DFT results

crystal  space group  functional  remark  result
trigonal AlTiY$_{2}$  P3, no. 143  r2SCAN  the magnetic order is undecided  highest magnetic moment on any atom 0.46 μB; μ_0M_s 0.06 T; absolute value of the spin polarization at E$_{F}$ 19 %
rhombohedral Th$_{3}$SiPON  R3m, no. 160  r2SCAN  -  B$_{0}$ 118 GPa